Simulation summary

MoCp(CO)2(NO) adsorbed on Mo(110) precovered with 9.1 NH per nm², 1.75 nm² surface supercell
functional: r²SCAN+rVV10//rev-vdW-DF2
remark: the same calculation in rev-vdW-DF2 missed its lab check on clean surfaces; an adsorbed state may be short-lived; it may split as it lands
adsorption energy penalty vs. the clean surface (positive = weaker binding): 0.84 eV